First-principles data

Q: What does r2SCAN+U with the gap of HSE06, with independent particles give for Ni4CoO8 in R-3m?
A: The thin-film extinction coefficient (k) at λ = 365 nm is 1.56 and the Re(ñ) of the film at 365 nm is 3.56.

Task: estimate the r2SCAN, with independent particles result for NbNi₂Zn in Pmmn, No. 59.
Answer: thin-film extinction coefficient (k) at λ = 365 nm 3.32 and Re(ñ) of the film at 365 nm 3.18